Relaxed structures from a DFT study of Li on Mg's site next to Li on Mg's site in MgO (Fm-3m)

They can include metastable forms and reference structures, such as a clean host or a free molecule. Learned potentials proposed many of the starting structures, and made any amorphous part.

A periodic cell (Li2Mg78O80, charge -2), relaxed in DD-r2SCAN (33.3% exact exchange):
160
Lattice="4.1658 8.3316 -8.3316 8.3316 8.3316 4.1658 8.3316 -8.3316 4.1658" pbc="T T T"
Mg 4.131 6.282 -6.317
Mg 6.211 8.328 -6.286
O 6.256 6.247 -6.241
O 8.34 8.331 -6.242
O 8.318 2.096 -4.166
Mg 10.446 2.052 -4.165
O 2.082 4.16 -4.159
Mg 4.159 4.174 -4.175
O 6.247 4.167 -4.165
Mg 8.332 4.161 -4.168
O 10.408 4.177 -4.165
O 4.169 6.244 -4.15
O 8.331 6.249 -4.164
Mg 10.411 6.248 -4.166
Mg 6.236 6.253 -4.176
O 6.252 8.332 -4.159
Mg 8.322 8.333 -4.171
O 10.415 8.328 -4.164
O 8.324 10.407 -4.165
Mg 10.412 10.415 -4.166
O 10.41 12.428 -4.165
Mg 12.465 12.529 -4.165
Mg 10.447 -0.033 -2.152
O 8.323 0.002 -2.076
Mg 12.492 2.046 -2.119
O 2.084 2.084 -2.083
Mg 4.16 2.08 -2.078
O 6.248 2.084 -2.082
Mg 8.341 2.074 -2.091
O 10.412 2.092 -2.076
O 14.581 2.085 -2.082
O 4.165 4.164 -2.082
Mg 6.248 4.165 -2.082
O 8.331 4.166 -2.083
Mg 10.417 4.16 -2.084
O 12.495 4.174 -2.077
Mg 14.581 4.164 -2.082
O 6.249 6.247 -2.085
Mg 8.33 6.247 -2.081
O 10.415 6.25 -2.084
Mg 12.497 6.248 -2.079
O 14.571 6.25 -2.089
O 8.332 8.331 -2.086
Mg 10.412 8.333 -2.079
O 12.497 8.331 -2.083
Mg 14.586 8.328 -2.077
Mg 8.335 10.421 -2.086
O 10.414 10.406 -2.077
Mg 12.492 10.421 -2.084
O 14.579 10.414 -2.082
Mg 16.672 10.406 -2.073
Mg 10.418 12.534 -2.119
O 12.498 12.489 -2.076
Mg 14.571 12.506 -2.091
O 12.498 0.002 -2.027
Mg 16.7 6.253 -2.045
Mg 6.254 -2.085 -0.007
O 8.325 -2.083 0.006
Mg 10.419 -2.079 -0.007
O 2.152 0.004 0.001
Mg 4.166 0.002 0
O 6.251 0 0
Mg 8.341 -0.003 -0.011
O 10.408 0.005 0.015
Mg 12.491 -0.004 -0.007
Mg 2.047 2.048 0.002
O 4.173 2.09 0.001
Mg 6.25 2.089 0.004
O 8.331 2.083 0
Mg 10.417 2.075 -0.008
O 12.496 2.087 0.007
Mg 14.578 2.083 -0.007
Mg 4.167 4.166 0.008
O 6.249 4.161 -0.006
Mg 8.328 4.174 0.009
O 10.414 4.166 0.002
Mg 12.495 4.16 -0.003
O 14.572 4.159 0
Mg 16.697 4.201 -0.001
O 8.337 6.244 -0.014
O 12.494 6.249 0.001
Mg 14.578 6.247 0.001
O 16.593 6.245 0
Mg 6.253 6.253 0.008
Mg 10.403 6.252 0.012
Li 18.806 6.309 0
Mg 8.326 8.328 0.008
O 10.42 8.332 -0.005
Mg 12.491 8.334 0.008
O 14.57 8.338 -0.001
Mg 16.694 8.3 0
Li 20.768 8.272 0.001
O 18.695 8.382 0
Mg 10.408 10.416 0.002
O 12.497 10.416 0.002
Mg 14.583 10.412 0
O 6.247 6.247 2.028
Mg 16.7 6.253 2.046
O 8.333 8.334 2.027
O 4.166 -4.165 2.084
Mg 6.253 -4.172 2.085
O 8.331 -4.157 2.078
Mg 10.41 -4.172 2.087
Mg 4.159 -2.08 2.078
O 6.248 -2.082 2.084
Mg 8.333 -2.084 2.08
O 10.413 -2.082 2.087
Mg 12.497 -2.084 2.084
Mg 6.248 0.001 2.08
O 8.33 -0.001 2.085
Mg 10.415 0.001 2.083
O 12.496 0.001 2.086
Mg 14.579 0.001 2.083
Mg 4.164 2.084 2.083
O 6.249 2.074 2.078
Mg 8.328 2.089 2.085
O 10.414 2.083 2.085
Mg 12.497 2.084 2.083
O 14.579 2.085 2.083
O 4.164 4.164 2.083
Mg 6.253 4.203 2.12
O 8.333 4.157 2.077
Mg 10.404 4.175 2.092
O 12.497 4.165 2.083
Mg 14.585 4.169 2.079
O 16.661 4.165 2.084
O 10.422 6.247 2.078
O 14.572 6.247 2.089
O 18.744 6.247 2.139
Mg 12.492 6.252 2.088
Mg 10.377 8.327 2.121
O 12.504 8.333 2.078
Mg 14.585 8.328 2.079
Mg 8.297 6.282 2.153
O 8.335 -6.179 4.166
Mg 8.333 -4.166 4.167
O 10.421 -4.158 4.166
O 8.33 -2.079 4.165
Mg 10.423 -2.084 4.173
O 12.493 -2.083 4.16
Mg 8.333 0.001 4.167
O 10.414 0 4.165
Mg 12.509 -0.004 4.177
O 14.576 0.005 4.151
O 8.337 2.072 4.166
Mg 10.413 2.088 4.169
O 12.498 2.082 4.166
Mg 14.586 2.074 4.176
O 16.663 2.089 4.16
O 10.427 4.153 4.167
Mg 12.494 4.168 4.167
O 14.58 4.164 4.165
Mg 16.669 4.165 4.165
O 8.382 6.198 4.166
O 12.506 6.242 4.168
Mg 10.383 6.281 4.167
O 12.489 0.002 6.242
O 14.578 2.092 6.243
Mg 14.614 -0.033 6.318
Mg 16.658 2.046 6.286

A periodic cell (Li2Mg78O80, charge -2), relaxed in r2SCAN:
160
Lattice="4.2038 8.4076 -8.4076 8.4076 8.4076 4.2038 8.4076 -8.4076 4.2038" pbc="T T T"
Mg 4.169 6.339 -6.375
O 6.313 6.304 -6.298
Mg 6.267 8.404 -6.343
O 8.416 8.407 -6.298
O 8.394 2.115 -4.204
Mg 10.541 2.07 -4.203
O 2.101 4.198 -4.197
Mg 4.197 4.213 -4.213
O 6.304 4.205 -4.203
Mg 8.408 4.199 -4.206
O 10.502 4.215 -4.203
O 4.207 6.3 -4.188
Mg 6.293 6.31 -4.214
O 8.406 6.306 -4.202
Mg 10.506 6.305 -4.204
O 6.309 8.408 -4.197
Mg 8.398 8.409 -4.209
O 10.51 8.404 -4.202
O 8.4 10.502 -4.203
Mg 10.507 10.51 -4.204
O 10.505 12.541 -4.203
Mg 12.579 12.643 -4.203
Mg 10.543 -0.034 -2.172
O 8.399 0.002 -2.095
O 2.103 2.103 -2.102
Mg 4.198 2.098 -2.096
O 6.305 2.103 -2.101
Mg 8.417 2.093 -2.11
O 10.507 2.111 -2.095
Mg 12.606 2.065 -2.138
O 14.714 2.104 -2.101
O 4.203 4.202 -2.101
Mg 6.305 4.203 -2.101
O 8.407 4.204 -2.102
Mg 10.512 4.198 -2.103
O 12.609 4.213 -2.095
Mg 14.714 4.202 -2.101
O 6.306 6.304 -2.103
Mg 8.406 6.304 -2.1
O 10.51 6.307 -2.103
Mg 12.611 6.305 -2.098
O 14.704 6.307 -2.108
Mg 16.852 6.31 -2.064
O 8.408 8.407 -2.105
Mg 10.507 8.409 -2.097
O 12.611 8.407 -2.102
Mg 14.719 8.404 -2.096
Mg 8.411 10.516 -2.105
O 10.509 10.501 -2.096
Mg 12.606 10.516 -2.103
O 14.712 10.509 -2.101
Mg 16.824 10.501 -2.092
Mg 10.513 12.648 -2.138
O 12.612 12.603 -2.095
Mg 14.703 12.62 -2.11
O 12.612 0.002 -2.045
Mg 6.311 -2.104 -0.007
O 8.401 -2.102 0.006
Mg 10.514 -2.098 -0.007
O 2.172 0.004 0.001
Mg 4.204 0.002 0
O 6.307 0 0
Mg 8.417 -0.003 -0.012
O 10.503 0.005 0.016
Mg 12.605 -0.004 -0.008
Mg 2.066 2.066 0.002
O 4.211 2.109 0.001
Mg 6.307 2.108 0.004
O 8.407 2.102 -0.001
Mg 10.512 2.094 -0.008
O 12.61 2.106 0.007
Mg 14.711 2.102 -0.007
Mg 4.205 4.204 0.008
O 6.306 4.199 -0.006
Mg 8.404 4.212 0.01
O 10.509 4.204 0.002
Mg 12.609 4.197 -0.003
O 14.705 4.196 0
Mg 16.85 4.24 -0.001
Mg 6.311 6.31 0.009
O 8.413 6.3 -0.014
Mg 10.498 6.309 0.013
O 12.608 6.306 0.001
Mg 14.712 6.304 0.001
O 16.744 6.302 0
Li 18.977 6.366 0
Li 20.958 8.347 0.001
Mg 8.402 8.404 0.008
O 10.515 8.408 -0.004
Mg 12.605 8.41 0.008
O 14.703 8.414 -0.001
Mg 16.846 8.376 0
O 18.865 8.459 0
Mg 10.503 10.511 0.002
O 12.611 10.511 0.002
Mg 14.716 10.507 -0.001
O 6.304 6.304 2.046
O 8.409 8.409 2.046
O 4.204 -4.203 2.103
Mg 6.31 -4.21 2.104
O 8.407 -4.195 2.097
Mg 10.505 -4.21 2.106
Mg 4.197 -2.099 2.097
O 6.305 -2.101 2.103
Mg 8.409 -2.103 2.098
O 10.508 -2.101 2.106
Mg 12.611 -2.103 2.103
Mg 6.305 0.001 2.099
O 8.406 -0.001 2.104
Mg 10.51 0.002 2.101
O 12.61 0.001 2.105
Mg 14.712 0.002 2.102
Mg 4.202 2.103 2.102
O 6.306 2.093 2.096
Mg 8.404 2.108 2.104
O 10.509 2.102 2.104
Mg 12.611 2.103 2.102
O 14.712 2.104 2.102
O 4.202 4.202 2.102
Mg 6.31 4.241 2.14
O 8.409 4.195 2.096
Mg 10.499 4.213 2.111
O 12.611 4.203 2.102
Mg 14.718 4.207 2.098
O 16.813 4.203 2.103
O 10.517 6.304 2.097
Mg 12.606 6.309 2.107
O 14.705 6.304 2.108
Mg 16.852 6.31 2.064
Mg 10.471 8.403 2.14
O 12.618 8.409 2.097
Mg 14.718 8.404 2.097
Mg 8.373 6.339 2.173
O 18.915 6.304 2.159
O 8.411 -6.235 4.204
Mg 8.409 -4.204 4.205
O 10.516 -4.196 4.204
O 8.406 -2.098 4.203
Mg 10.518 -2.103 4.21
O 12.607 -2.102 4.198
Mg 8.409 0.001 4.205
O 10.509 0 4.203
Mg 12.623 -0.004 4.215
O 14.709 0.005 4.189
O 8.413 2.091 4.204
Mg 10.508 2.107 4.207
O 12.612 2.101 4.204
Mg 14.719 2.093 4.214
O 16.815 2.108 4.198
O 10.522 4.191 4.205
Mg 12.608 4.206 4.205
O 14.713 4.202 4.203
Mg 16.821 4.203 4.203
O 8.458 6.254 4.204
Mg 10.477 6.338 4.205
O 12.621 6.299 4.206
O 12.603 0.002 6.299
O 14.711 2.111 6.3
Mg 16.81 2.065 6.343
Mg 14.747 -0.034 6.376

A periodic cell (Li2Mg78O80, net moment 2 μB), relaxed in HSEsol:
160
Lattice="4.1752 8.3503 -8.3503 8.3503 8.3503 4.1752 8.3503 -8.3503 4.1752" pbc="T T T"
Mg 4.158 6.279 -6.256
O 6.263 6.266 -6.267
Mg 6.245 8.357 -6.286
O 8.35 12.524 -6.262
O 8.401 2.038 -4.178
Mg 10.506 2.166 -4.176
O 2.089 4.177 -4.178
Mg 4.168 4.174 -4.176
O 6.275 4.163 -4.179
Mg 8.357 4.189 -4.177
O 10.435 4.197 -4.178
O 4.179 6.258 -4.171
Mg 6.261 6.268 -4.178
O 8.348 6.264 -4.177
Mg 10.44 6.27 -4.175
O 6.256 8.349 -4.178
O 10.435 8.346 -4.174
Mg 12.522 8.343 -4.175
Mg 8.341 8.351 -4.179
O 8.337 10.428 -4.174
Mg 10.417 10.42 -4.174
O 12.527 10.417 -4.172
Mg 12.456 12.447 -4.173
O 10.423 12.464 -4.173
Mg 6.258 -0.004 -2.084
O 8.353 -0.006 -2.097
Mg 10.457 -0.019 -2.083
O 12.514 -0.011 -2.087
O 2.089 2.091 -2.089
Mg 4.173 2.088 -2.086
O 6.274 2.086 -2.097
Mg 8.365 2.075 -2.088
O 10.444 2.088 -2.095
Mg 12.529 2.073 -2.112
O 14.613 2.089 -2.088
O 4.181 4.175 -2.091
Mg 6.265 4.172 -2.088
O 8.354 4.168 -2.097
Mg 10.442 4.183 -2.081
O 12.522 4.182 -2.083
Mg 14.612 4.174 -2.087
O 6.264 6.261 -2.09
Mg 8.349 6.265 -2.088
O 10.434 6.265 -2.086
Mg 12.523 6.262 -2.085
O 14.606 6.263 -2.089
Mg 16.717 6.256 -2.063
O 8.345 8.349 -2.088
Mg 10.432 8.35 -2.084
O 12.521 8.348 -2.084
Mg 14.604 8.342 -2.091
O 16.699 8.347 -2.082
Mg 8.348 10.438 -2.088
O 10.435 10.429 -2.082
Mg 12.515 10.429 -2.079
O 14.615 10.441 -2.087
Mg 10.432 12.539 -2.109
O 12.521 12.523 -2.092
Mg 14.602 12.535 -2.086
O 16.697 12.523 -2.088
Mg 6.274 -2.086 -0.006
O 8.355 -2.087 -0.005
Mg 10.438 -2.09 0.002
O 2.147 0.015 0.001
Mg 4.191 0.02 0.001
O 6.27 0.003 -0.003
Mg 8.354 -0.005 -0.005
O 10.437 0.002 0.005
Mg 12.525 0.001 0.002
Li 0.169 0.172 0
Mg 2.085 2.086 0
O 4.188 2.099 -0.002
Mg 6.267 2.094 0.002
O 8.356 2.086 -0.003
Mg 10.441 2.088 -0.001
O 12.519 2.085 0
Mg 14.608 2.086 -0.003
Mg 4.179 4.177 0.004
O 6.268 4.178 0.001
Mg 8.346 4.175 0.002
O 10.431 4.177 0.004
Mg 12.52 4.169 -0.001
O 14.599 4.164 0.003
Mg 16.702 4.177 0.001
Li 18.618 6.09 0.001
Mg 14.596 6.243 0
O 16.64 6.248 0
Mg 6.262 6.262 -0.001
O 8.35 6.261 -0.004
Mg 10.433 6.268 0.006
O 12.517 6.26 0.004
O 10.432 8.35 0.006
Mg 12.513 8.348 0.007
Mg 16.624 8.282 -0.001
Mg 8.349 8.353 -0.001
O 14.593 8.352 -0.002
O 18.696 8.444 0
Mg 10.432 10.439 0.002
O 12.524 10.439 0
Mg 14.598 10.431 -0.001
Mg 6.272 -4.166 2.08
O 8.352 -4.166 2.083
Mg 10.439 -4.176 2.089
Mg 4.183 -2.079 2.092
O 6.266 -2.085 2.085
Mg 8.355 -2.087 2.085
O 10.442 -2.086 2.089
Mg 12.527 -2.09 2.09
O 4.181 0 2.09
Mg 6.264 0.001 2.086
O 8.353 -0.002 2.087
Mg 10.438 -0.002 2.089
O 12.523 0.002 2.091
Mg 14.61 0.002 2.087
Mg 4.175 2.088 2.088
O 6.265 2.081 2.084
Mg 8.345 2.08 2.082
O 10.433 2.095 2.098
Mg 12.522 2.09 2.089
O 14.606 2.088 2.092
Mg 6.258 4.19 2.113
O 8.343 4.175 2.096
Mg 10.422 4.188 2.089
O 12.513 4.177 2.098
Mg 14.614 4.175 2.087
O 16.698 4.172 2.09
O 6.273 6.274 2.088
Mg 8.33 6.282 2.084
O 10.434 6.269 2.098
Mg 12.529 6.267 2.085
O 14.607 6.261 2.091
Mg 16.718 6.256 2.063
O 18.8 6.272 2.088
O 8.337 8.341 2.088
Mg 10.419 8.357 2.113
O 12.53 8.352 2.086
O 8.364 -6.201 4.174
Mg 8.37 -4.157 4.175
O 10.45 -4.165 4.175
O 8.352 -2.083 4.175
Mg 10.446 -2.088 4.18
O 12.531 -2.086 4.179
O 10.439 -0.001 4.178
Mg 12.526 -0.006 4.179
O 14.608 0.005 4.172
Mg 10.43 2.074 4.178
O 12.512 2.1 4.18
Mg 14.619 2.089 4.177
O 16.698 2.086 4.179
O 10.386 4.225 4.179
Mg 12.539 4.183 4.177
O 14.614 4.174 4.176
Mg 16.706 4.174 4.174
O 8.441 6.17 4.176
Mg 10.513 6.331 4.178
O 12.544 6.261 4.178
Mg 14.629 -0.016 6.257
Mg 12.535 2.078 6.262
O 14.616 2.09 6.268
Mg 16.705 2.074 6.285

A periodic cell (Li2Mg78O80, charge -1, net moment 1 μB), relaxed in HSEsol:
160
Lattice="4.1752 8.3503 -8.3503 8.3503 8.3503 4.1752 8.3503 -8.3503 4.1752" pbc="T T T"
O 8.354 4.168 -6.254
Mg 4.138 6.299 -6.322
O 6.265 6.262 -6.258
Mg 6.235 8.35 -6.288
O 8.356 8.35 -6.258
O 8.401 2.037 -4.175
Mg 10.511 2.152 -4.175
O 2.087 4.172 -4.172
Mg 4.17 4.182 -4.184
O 6.278 4.16 -4.176
Mg 8.357 4.185 -4.177
O 10.436 4.194 -4.175
O 4.179 6.257 -4.166
Mg 6.253 6.267 -4.186
O 8.349 6.263 -4.175
Mg 10.438 6.27 -4.176
O 10.438 8.349 -4.174
O 6.264 8.35 -4.172
Mg 8.343 8.353 -4.18
O 8.343 10.433 -4.175
Mg 10.434 10.438 -4.175
O 10.431 12.469 -4.173
Mg 12.494 12.549 -4.173
O 8.352 -0.004 -2.094
Mg 10.464 -0.027 -2.075
O 2.09 2.089 -2.089
Mg 4.17 2.085 -2.084
O 6.272 2.083 -2.096
Mg 8.365 2.073 -2.087
O 10.441 2.086 -2.093
Mg 12.53 2.059 -2.115
O 14.615 2.09 -2.087
O 4.18 4.172 -2.091
Mg 6.265 4.171 -2.089
O 8.355 4.166 -2.097
Mg 10.443 4.18 -2.08
O 12.523 4.182 -2.083
Mg 14.614 4.173 -2.087
O 6.265 6.259 -2.092
Mg 8.349 6.264 -2.087
O 10.436 6.265 -2.088
Mg 12.523 6.263 -2.084
O 14.605 6.264 -2.092
Mg 16.73 6.257 -2.059
Mg 14.607 8.344 -2.091
O 16.702 8.346 -2.082
Mg 6.262 8.352 -2.09
O 8.349 8.35 -2.09
Mg 10.435 8.353 -2.085
O 12.524 8.35 -2.087
Mg 8.352 10.443 -2.091
O 10.437 10.432 -2.082
Mg 12.518 10.443 -2.089
O 14.62 10.433 -2.079
O 12.526 12.522 -2.083
Mg 14.605 12.533 -2.094
Mg 10.439 12.552 -2.112
O 12.516 0.006 -2.046
Mg 6.265 -2.089 -0.005
O 8.344 -2.087 0.004
Mg 10.44 -2.09 -0.001
Li 0.129 -0.01 0.002
O 2.143 0.007 0.002
Mg 4.174 0.003 0.002
O 6.266 0.001 -0.002
Mg 8.353 -0.006 -0.001
O 10.431 0.006 0.015
Mg 12.526 -0.002 -0.001
Mg 2.067 2.067 0.001
O 4.184 2.094 -0.002
Mg 6.265 2.092 0.004
O 8.353 2.086 -0.003
Mg 10.442 2.087 0.002
O 12.522 2.091 0.006
Mg 14.611 2.088 -0.004
Mg 4.178 4.175 0.004
O 6.266 4.171 -0.006
Mg 8.347 4.183 0.01
O 10.434 4.174 0.001
Mg 12.521 4.168 0
O 14.603 4.166 0.001
Mg 16.721 4.195 0
Li 18.798 6.132 0.002
Mg 14.598 6.244 0.001
Mg 6.266 6.26 0.001
O 8.351 6.259 -0.011
Mg 10.425 6.267 0.013
O 12.518 6.261 0.003
O 16.636 6.253 0.001
Mg 8.35 8.349 0.002
Mg 12.513 8.349 0.006
Mg 16.635 8.276 0
O 10.439 8.351 -0.001
O 14.595 8.351 -0.001
O 18.714 8.424 0.001
Mg 10.432 10.44 0.001
O 12.525 10.438 0
Mg 14.601 10.429 -0.001
O 6.255 6.271 2.047
O 8.339 8.357 2.048
Mg 6.27 -4.17 2.081
O 8.35 -4.167 2.084
Mg 10.437 -4.179 2.089
Mg 4.17 -2.082 2.084
O 6.262 -2.086 2.088
Mg 8.352 -2.087 2.085
O 10.438 -2.087 2.09
Mg 12.526 -2.09 2.086
Mg 6.261 0.003 2.087
O 8.349 0 2.09
Mg 10.438 0.002 2.089
O 12.524 0.001 2.089
Mg 4.175 2.089 2.088
O 6.265 2.082 2.083
Mg 8.347 2.093 2.092
O 10.437 2.09 2.092
Mg 12.524 2.09 2.089
O 14.611 2.089 2.088
O 4.174 4.173 2.086
Mg 6.264 4.201 2.115
O 8.348 4.173 2.087
Mg 10.425 4.186 2.098
O 12.521 4.175 2.091
Mg 14.614 4.177 2.086
O 16.697 4.173 2.09
O 10.437 6.264 2.088
Mg 12.517 6.265 2.095
O 14.605 6.261 2.093
Mg 16.729 6.257 2.06
O 18.781 6.271 2.129
Mg 10.408 8.349 2.116
Mg 14.607 8.343 2.093
O 12.529 8.351 2.084
Mg 8.312 6.299 2.15
O 8.359 -6.198 4.175
Mg 8.368 -4.162 4.176
O 10.448 -4.167 4.175
O 8.351 -2.082 4.175
Mg 10.447 -2.088 4.18
O 12.524 -2.087 4.17
Mg 8.35 0.002 4.176
O 10.44 0.001 4.177
Mg 12.529 -0.006 4.177
O 14.607 0.006 4.161
O 8.356 2.08 4.179
Mg 10.435 2.093 4.178
O 12.526 2.086 4.18
Mg 14.62 2.086 4.176
O 16.699 2.092 4.172
O 10.439 4.173 4.18
Mg 12.52 4.178 4.177
O 14.611 4.173 4.177
Mg 16.705 4.174 4.175
O 8.365 6.246 4.177
Mg 10.413 6.294 4.178
O 12.531 6.257 4.179
Mg 14.639 -0.026 6.251
Mg 12.539 2.074 6.263
O 14.616 2.087 6.269
Mg 16.705 2.059 6.291

A periodic cell (Li2Mg78O80, charge -2), relaxed in HSEsol:
160
Lattice="4.1752 8.3503 -8.3503 8.3503 8.3503 4.1752 8.3503 -8.3503 4.1752" pbc="T T T"
Mg 4.141 6.296 -6.331
O 6.27 6.261 -6.255
Mg 6.225 8.346 -6.3
O 8.358 8.349 -6.255
O 8.337 2.101 -4.175
Mg 10.469 2.056 -4.175
O 2.087 4.17 -4.168
Mg 4.168 4.184 -4.184
O 6.261 4.176 -4.175
Mg 8.351 4.17 -4.177
O 10.431 4.186 -4.175
O 4.179 6.258 -4.16
Mg 6.25 6.267 -4.185
O 8.349 6.263 -4.173
Mg 10.435 6.262 -4.175
O 10.438 8.347 -4.173
O 6.266 8.35 -4.168
Mg 8.341 8.352 -4.181
O 8.342 10.431 -4.175
Mg 10.435 10.438 -4.175
O 10.433 12.456 -4.175
Mg 12.493 12.557 -4.175
Mg 10.471 -0.033 -2.156
O 8.341 0.002 -2.081
O 2.089 2.089 -2.088
Mg 4.169 2.084 -2.082
O 6.262 2.088 -2.087
Mg 8.359 2.079 -2.096
O 10.436 2.096 -2.08
Mg 12.52 2.051 -2.124
O 14.614 2.089 -2.086
O 4.175 4.173 -2.087
Mg 6.262 4.174 -2.087
O 8.35 4.175 -2.088
Mg 10.44 4.169 -2.089
O 12.524 4.184 -2.081
Mg 14.613 4.174 -2.087
O 6.263 6.261 -2.089
Mg 8.348 6.261 -2.086
O 10.439 6.264 -2.089
Mg 12.525 6.262 -2.084
O 14.604 6.264 -2.094
O 8.351 8.35 -2.09
O 12.525 8.35 -2.088
Mg 14.619 8.347 -2.082
Mg 10.436 8.352 -2.083
Mg 8.353 10.444 -2.091
O 10.437 10.429 -2.082
Mg 12.52 10.444 -2.089
O 14.611 10.437 -2.087
Mg 16.709 10.429 -2.078
O 12.526 12.517 -2.08
Mg 14.603 12.534 -2.096
Mg 10.442 12.562 -2.123
O 12.526 0.002 -2.032
Mg 16.737 6.267 -2.05
Mg 6.268 -2.09 -0.007
O 8.343 -2.088 0.005
Mg 10.442 -2.084 -0.007
O 2.156 0.004 0.001
Mg 4.175 0.002 0
O 6.264 0 0
Mg 8.36 -0.003 -0.011
O 10.431 0.005 0.015
Mg 12.519 -0.004 -0.008
Mg 2.052 2.052 0.002
O 4.182 2.095 0.001
Mg 6.264 2.094 0.004
O 8.35 2.088 -0.001
Mg 10.44 2.08 -0.008
O 12.524 2.092 0.007
Mg 14.611 2.088 -0.006
Mg 4.176 4.175 0.007
O 6.263 4.171 -0.006
Mg 8.347 4.183 0.009
O 10.437 4.175 0.002
Mg 12.523 4.169 -0.003
O 14.605 4.168 0
Mg 16.735 4.21 -0.001
Mg 6.267 6.267 0.009
O 8.356 6.258 -0.014
Mg 10.427 6.266 0.012
O 12.523 6.263 0.001
Mg 14.612 6.261 0.001
O 16.631 6.259 0
Li 18.848 6.323 0
Mg 8.345 8.347 0.008
Mg 16.732 8.319 0
Li 20.815 8.291 0.001
O 10.444 8.351 -0.004
Mg 12.519 8.352 0.008
O 14.603 8.357 -0.001
O 18.738 8.4 0
Mg 10.431 10.439 0.002
O 12.525 10.439 0.002
Mg 14.616 10.436 -0.001
O 6.261 6.261 2.033
O 8.352 8.352 2.033
O 4.176 -4.174 2.088
Mg 6.267 -4.181 2.09
O 8.35 -4.167 2.083
Mg 10.434 -4.181 2.092
Mg 4.168 -2.084 2.083
O 6.262 -2.087 2.089
Mg 8.351 -2.089 2.084
O 10.436 -2.087 2.091
Mg 12.525 -2.089 2.088
Mg 6.262 0.001 2.085
O 8.348 -0.001 2.09
Mg 10.439 0.001 2.087
O 12.524 0.001 2.09
Mg 14.612 0.002 2.088
Mg 4.173 2.089 2.088
O 6.263 2.079 2.082
Mg 8.347 2.094 2.09
O 10.437 2.088 2.089
Mg 12.525 2.089 2.088
O 14.612 2.09 2.088
O 4.173 4.174 2.087
Mg 6.267 4.212 2.125
O 8.351 4.167 2.081
Mg 10.428 4.184 2.097
O 12.525 4.175 2.088
Mg 14.618 4.179 2.083
O 16.698 4.174 2.089
O 10.446 6.261 2.082
Mg 12.52 6.266 2.093
O 14.605 6.261 2.093
Mg 16.737 6.267 2.05
O 18.786 6.261 2.143
Mg 10.4 8.346 2.126
Mg 14.618 8.347 2.083
O 12.532 8.352 2.083
Mg 8.316 6.296 2.157
O 8.354 -6.193 4.176
Mg 8.352 -4.176 4.176
O 10.445 -4.168 4.176
O 8.349 -2.084 4.174
Mg 10.446 -2.089 4.182
O 12.521 -2.088 4.169
Mg 8.352 0.001 4.177
O 10.438 0 4.175
Mg 12.537 -0.004 4.186
O 14.608 0.005 4.161
O 8.356 2.077 4.176
Mg 10.436 2.093 4.178
O 12.526 2.087 4.176
Mg 14.619 2.079 4.185
O 16.7 2.093 4.169
O 10.45 4.162 4.176
Mg 12.522 4.177 4.177
O 14.613 4.174 4.174
Mg 16.706 4.174 4.174
O 8.399 6.213 4.176
Mg 10.406 6.295 4.176
O 12.534 6.256 4.177
O 12.517 0.002 6.256
Mg 14.646 -0.033 6.332
O 14.611 2.096 6.257
Mg 16.696 2.051 6.3
